Calculated properties

Within r²SCAN, the (100) facet of tetragonal FeCuCa2O3S (P4/nmm) (FeCuCa2O3S-terminated, with FeCuCa2O3S beneath) is found to have an outward shift δz of outer Cu atoms with respect to mid-slab of -0.34 angstrom, an outward shift δz of outer Fe atoms with respect to mid-slab of -0.03 angstrom and an outward shift δz of outer S atoms with respect to mid-slab of 0.14 angstrom. The (100) facet of monoclinic Mo2VS4 (C2/m) (terminated by half a plane of V, with S beneath) was studied in r²SCAN, where its outward shift δz of outer V atoms with respect to mid-slab equals -0.31 angstrom. Within r2SCAN+rVV10, the (10-11) facet of hexagonal Nb2Cs3Br9 (P6_3/mmc) (Br-terminated, with Cs beneath) is found to have an outward shift δz of outer Br atoms with respect to mid-slab of -0.06 angstrom. Within r2SCAN+rVV10, the (10-12) facet of hexagonal BiCuCa (P6_3/mmc) (CuBi-terminated, with 2 Ca beneath) is found to have an outward shift δz of outer Cu atoms with respect to mid-slab of -0.94 angstrom and an outward shift δz of outer Bi atoms with respect to mid-slab of 0.11 angstrom. The (010) surface of InNbO4 (C2/m) (ending in InNbO4 over InNbO4) was studied in r²SCAN, where its outward shift δz of outer Nb atoms with respect to mid-slab equals -0.11 angstrom and its outward shift δz of outer In atoms with respect to mid-slab equals 0.03 angstrom. The (010) facet of triclinic Sn2CaO5 (P-1) (O-terminated, with O and Ca beneath) was studied in r²SCAN, where its outward shift δz of outer O atoms with respect to mid-slab equals -0.15 angstrom. Within r²SCAN, the (110) surface of SiB3 (Imma) (ending in B over 2 B) is found to have an outward shift δz of outer B atoms with respect to mid-slab of -0.15 angstrom. The (-111) surface of C18H20N4NiO6 (P-1) (ending in 2 H over 2 H and HO) was studied in r2SCAN+rVV10, where its outward shift δz of outer H atoms with respect to mid-slab equals 0.03 angstrom.